DFT results

TiSiC2 (R3m, rhombohedral) | r2SCAN+rVV10 | average DOS within approximately ±0.2 eV of the Fermi level: 0.364 states/eV per atom
AuPtCa2 (Amm2, orthorhombic), ε_[100] = +2.4%, uniaxial | optB88-vdW | average DOS within approximately ±0.2 eV of the Fermi level: 0.363 states/eV per atom | mean Fermi speed: 6.680 10⁵ m/s | uniaxial stress σ (positive in tension): 1.355 GPa
FeAgO4 (I-4), +1.6% biaxial strain in the (100) plane | DFT (LDA) | average DOS within approximately ±0.2 eV of the Fermi level: 0.638 states/eV per atom | spin polarization near EF: 64.04 % | largest atomic spin magnetic moment: 0.613 μ_B
MoPSb (Cmc2_1, orthorhombic) | DFT (r2SCAN) | average DOS within approximately ±0.2 eV of the Fermi level: 0.191 states/eV per atom
Nb3CrAl2B2 (P3m1), on the lattice of Nb3CrAl2C2 | hybrid DFT (HSE06) | average DOS within approximately ±0.2 eV of the Fermi level: 0.371 states/eV per atom
MoTi2Ge6 (C222, orthorhombic), (001)-plane biaxial strain: +1% | AM05 | average DOS within approximately ±0.2 eV of the Fermi level: 0.338 states/eV per atom
AlCo5 (P-62m, hexagonal), (0001)-plane biaxial strain: -2% | PBEsol+SOC | average DOS within approximately ±0.2 eV of the Fermi level: 1.308 states/eV per atom | largest atomic spin magnetic moment: 1.341 μ_B | largest orbital moment magnitude on any atom: 0.066 μ_B
Sn2Cu3Pd4 (C2/m, monoclinic), (100)-plane biaxial strain: +1% | HISS | average DOS within approximately ±0.2 eV of the Fermi level: 0.207 states/eV per atom | E_strain: 2.203 meV/atom | ⟨σ∥⟩ (tension positive): 2.322 GPa